Computed values

Compound & Symmetry & Case & Functional & Remark & Result \\
\hline
InS & - & sheet & HSEsol & - & electron affinity (EA) 4.19 eV \\
NaPd3O4 & Pm-3n & - & PBE & doubtful & DOS within ~0.4 eV of EF 0.492 states/eV per atom \\